Simulation summary

formula, theory, remark, result
InAlAs2(001) contacted by NbCrN, r²SCAN with HSE06 band edges, this method failed its lab check, Ec − EF at the interface 0.36 eV; EF − Ev at the interface 1.00 eV
rhombohedral InSe(0001)/RuSi(100) stack, r²SCAN+rVV10, -, ideal work of separation (W_sep) 0.78 J m⁻²; smallest cross-interface atomic separation 2.47 angstrom; interface dipole potential step ΔV -0.14 eV